{"compound": "BaNi₂Sb₂", "space_group": "I4/mmm", "method": "LDA", "density of states N(E) averaged over approximately EF ± 0.2 eV [states/eV per atom]": 0.582}
{"compound": "MgZrCu", "space_group": "P4/nmm", "method": "r2SCAN", "density of states N(E) averaged over approximately EF ± 0.2 eV [states/eV per atom]": 0.385, "VRH shear modulus G [GPa]": 46.79, "polycrystalline Young's modulus (Hill) [GPa]": 115.7, "stiffness matrix element C11 [GPa]": 124.0, "stiffness matrix element C12 [GPa]": 50.23, "stiffness matrix element C13 [GPa]": 50.87}
{"compound": "YTaPb", "space_group": "P4/nmm", "method": "BEEF-vdW", "density of states N(E) averaged over approximately EF ± 0.2 eV [states/eV per atom]": 0.919}
{"compound": "rutile-type RuO₂", "system": "+1% biaxial strain parallel to (110)", "method": "r2SCAN", "density of states N(E) averaged over approximately EF ± 0.2 eV [states/eV per atom]": 0.514, "direction-averaged in-plane stress σip (positive for tension) [GPa]": 6.609}
{"compound": "Ni₇Ge", "space_group": "P6̄m2", "system": "+3.6% biaxial strain parallel to (0001)", "method": "PBEsol", "density of states N(E) averaged over approximately EF ± 0.2 eV [states/eV per atom]": 1.589, "spin polarisation near the Fermi level [%]": -64.84, "largest single-site spin moment (m_max) [μB]": 0.630, "E_strained − E_unstrained [meV per atom]": 29.63, "direction-averaged in-plane stress σip (positive for tension) [GPa]": 11.34}
{"compound": "Ca₂N", "space_group": "R3̄m", "method": "rVV10", "density of states N(E) averaged over approximately EF ± 0.2 eV [states/eV per atom]": 0.321, "avg. Fermi velocity vF [10⁵ m/s]": 4.352}
{"compound": "GdNiPb₂", "space_group": "P4/nmm", "method": "r2SCAN+SOC", "density of states N(E) averaged over approximately EF ± 0.2 eV [states/eV per atom]": 0.638, "largest single-site spin moment (m_max) [μB]": 6.816, "largest absolute orbital contribution to an atom's magnetic moment [μB]": 0.015}
{"compound": "W", "space_group": "Fd3̄m", "system": "+2.25% biaxial strain parallel to (001), zero out-of-plane strain", "method": "WC", "density of states N(E) averaged over approximately EF ± 0.2 eV [states/eV per atom]": 1.450}